We ran r2SCAN on SnCuPt2 in P4/mmm, tetragonal and found that its ε′(633 nm) is 2.2 and its imaginary permittivity ε″ at 633 nm is 20.